DFT results

[B2GP-PLYP-D3(BJ)//ωB97X-D3(BJ)] gas-phase dissociative electron attachment e⁻ + (SiMe2O)3 → C6H17O3Si3 (SMILES [CH2][Si]1(C)O[Si](C)(C)O[Si](C)(C)O1) + H⁻, parent molecule: hexamethylcyclotrisiloxane (remark: not checked against measurements): thermodynamic energy threshold E_thr at 0 K = 3.74 eV
[ωB97M-V//ωB97X-D3(BJ)] the gas-phase dissociative electron attachment e⁻ + CCl2 → CCl + Cl⁻ (remark: not checked against measurements): thermodynamic energy threshold E_thr at 0 K = -0.23 eV
[B2GP-PLYP-D3(BJ)//ωB97X-D3(BJ)] the gas-phase dissociative electron attachment e⁻ + Si(SiH3)2 → Si(SiH3) + SiH3⁻ (remark: not checked against measurements): thermodynamic energy threshold E_thr at 0 K = 1.40 eV
[B2GP-PLYP-D3(BJ)//ωB97X-D3(BJ)] gas-phase electron-impact dissociative ionization e + TiOBr₂ → TiBr₂⁺ + O + 2e (remark: not checked against measurements): thermodynamic energy threshold E_thr at 0 K = 14.81 eV
[r2SCAN-D4//ωB97X-D3(BJ)] gas-phase dissociative ionization e⁻ + SiMe(NMe2)3 → SiMe(NMe2)2⁺ + NMe2 + 2 e⁻ (remark: not checked against measurements): thermodynamic energy threshold E_thr at 0 K = 9.01 eV
[B2GP-PLYP-D3(BJ)//ωB97X-D3(BJ)] gas-phase dissociative ionization e⁻ + In(allyl)2 → In(allyl)⁺ + allyl + 2 e⁻ (remark: not checked against measurements): thermodynamic energy threshold E_thr at 0 K = 7.12 eV
[B2GP-PLYP-D3(BJ)//ωB97X-D3(BJ)] the gas-phase dissociative ionization e⁻ + GaHBr → GaBr⁺ + H + 2 e⁻ (remark: not checked against measurements): thermodynamic energy threshold E_thr at 0 K = 10.46 eV
[CCSD(T)//ωB97X-D3(BJ)] RuHF₂ + F⁺ + 2e⁻ channel in the electron ionization of gas-phase RuHF₃ (remark: not checked against measurements; a ground state's spin is unsure): thermodynamic energy threshold E_thr at 0 K = 20.44 eV
[r2SCAN-D4//ωB97X-D3(BJ)] gas-phase dissociative electron attachment e⁻ + SnMe2(NH2)2 → SnMe2(NH2)⁻ + NH2 (remark: not checked against measurements): thermodynamic energy threshold E_thr at 0 K = 1.41 eV
[r2SCAN-D4//ωB97X-D3(BJ)] gas-phase dissociative ionization e⁻ + AlH2(NEtMe2) → AlH2⁺ + NEtMe2 + 2 e⁻ (remark: not checked against measurements): thermodynamic energy threshold E_thr at 0 K = 8.51 eV
[ωB97M-V//ωB97X-D3(BJ)] the gas-phase dissociative electron attachment e⁻ + MoBr2 → MoBr + Br⁻ (remark: not checked against measurements): thermodynamic energy threshold E_thr at 0 K = -0.01 eV
[CCSD(T)//ωB97X-D3(BJ)] the gas-phase dissociative ionization e⁻ + Al(EtCp) → Al⁺ + EtCp + 2 e⁻ (remark: not checked against measurements): thermodynamic energy threshold E_thr at 0 K = 9.92 eV
[PBE0-D3(BJ)//ωB97X-D3(BJ)] gas-phase dissociative electron attachment e⁻ + Ta(OEt)5 → Ta(OEt)4 + OEt⁻ (remark: not checked against measurements): thermodynamic energy threshold E_thr at 0 K = 2.81 eV
[r2SCAN-D4//ωB97X-D3(BJ)] the gas-phase ion-pair formation e⁻ + InCl2(dmp) → InCl(dmp)⁺ + Cl⁻ + e⁻, dmp: 3-dimethylaminopropyl (remark: not checked against measurements): thermodynamic energy threshold E_thr at 0 K = 6.50 eV
[r2SCAN-D4//ωB97X-D3(BJ)] gas-phase dissociative ionization e⁻ + GeMeI3 → GeI3⁺ + CH3 + 2 e⁻ (remark: not checked against measurements): thermodynamic energy threshold E_thr at 0 K = 10.32 eV
[r2SCAN-D4//ωB97X-D3(BJ)] the gas-phase dissociative electron attachment e⁻ + Si2H3 → SiHSiH + H⁻, parent molecule: disilenyl radical (remark: not checked against measurements): thermodynamic energy threshold E_thr at 0 K = 1.58 eV
[B2GP-PLYP-D3(BJ)//ωB97X-D3(BJ)] gas-phase dissociative electron attachment e⁻ + SiMe2F → SiMeF + CH3⁻ (remark: not checked against measurements): thermodynamic energy threshold E_thr at 0 K = 2.40 eV
[r2SCAN-D4//ωB97X-D3(BJ)] the gas-phase dissociative ionization e⁻ + VO(NH2)2 → V(NH2)2 + O⁺ + 2 e⁻ (remark: not checked against measurements): thermodynamic energy threshold E_thr at 0 K = 20.70 eV
[CCSD(T)//ωB97X-D3(BJ)] formation of the ZrBr⁺/Br⁻ ion pair in electron collisions with free ZrBr₂ molecules (remark: not checked against measurements): thermodynamic energy threshold E_thr at 0 K = 7.97 eV
[r2SCAN-D4//ωB97X-D3(BJ)] gas-phase dissociative electron attachment e⁻ + SiH(OEt) → SiH + OEt⁻ (remark: not checked against measurements): thermodynamic energy threshold E_thr at 0 K = 2.89 eV
[PBE0-D3(BJ)//ωB97X-D3(BJ)] gas-phase dissociative ionization e⁻ + GaH(OMe)2 → GaH(OMe)⁺ + OCH3 + 2 e⁻ (remark: not checked against measurements): thermodynamic energy threshold E_thr at 0 K = 10.75 eV
[B2GP-PLYP-D3(BJ)//ωB97X-D3(BJ)] gas-phase electron-impact dissociative ionization e + TiCl₄(AsH₃) → TiCl₃(AsH₃)⁺ + Cl + 2e (remark: not checked against measurements): thermodynamic energy threshold E_thr at 0 K = 10.74 eV
[r2SCAN-D4//ωB97X-D3(BJ)] gas-phase DEA reaction PHBr + e⁻ → PBr⁻ + H (remark: not checked against measurements): thermodynamic energy threshold E_thr at 0 K = 1.81 eV
[ωB97M-V//ωB97X-D3(BJ)] gas-phase ion-pair formation e⁻ + IrCp → Ir⁻ + Cp⁺ + e⁻ (remark: not checked against measurements): thermodynamic energy threshold E_thr at 0 K = 9.83 eV